formula & space group & functional & remark & result \\
\hline
YbSi & Cmcm, no. 63 & GGA-PBEsol & doubtful & mean Fermi velocity 1.082 10⁵ m/s \\
Heusler VMn2Al & - & MACE-MPA-0 (machine-learned potential) & - & shear modulus (Hill average) 86.57 GPa; Young's modulus (Hill average) 223.4 GPa; elastic constant C11 274.7 GPa; elastic constant C12 129.1 GPa; elastic constant C44 97.19 GPa; Poisson's ratio (Hill average) 0.290 \\